Simulation summary

With r2SCAN+rVV10, we obtain for the niobium diantimonide (001)/strontium bismuth tantalate (100) interface (remark: this method failed a lab check: work of separation) a work of separation W$_{sep}$ of 2.63 J m-2.